r2SCAN gives YC4 (Cmcm, No. 63) a density of 3.81 g/cm³, an energy above competing phases of 124 meV/atom, a cohesive energy of 7.04 eV/atom and a states at Fermi level of 0.16 per eV per atom.

r2SCAN gives Ba2AuO3 (C2/m, No. 12) an electron effective mass of 0.58 m_e.